GGA-PBE predicts that YSc2Al2As5 [No. 160] has a formation enthalpy of -0.86 eV atom⁻¹.
MACE-MPA-0 (machine-learned potential) gives ScIn3O6 [Cm] (remark: without LO-TO splitting) a maximum zone-center phonon frequency (no LO-TO splitting) of 613 1/cm.